gaseous V(OH)4⁻, triplet, anion of: tetrahydroxovanadium; ωB97X-D3(BJ); zero-point energy E_ZP: 1.382 eV